Computed values

Formula; System; Functional; Remark; Zinc-67 quadrupolar coupling C_Q [MHz]
amorphous InGaZnO4; "Zn atom (bonded to 4 O; 2.52 Å from the defect) at interstitial H (charge -1; as H on metal; nearest metals Zn at 1.6 Å, In at 2.0 Å, Zn at 2.5 Å, Zn at 2.5 Å and Ga at 3.0 Å)"; LAK on r2SCAN geometries; "such values missed their lab check; a learned potential made the glass; usually not the lowest form at this charge"; -16.0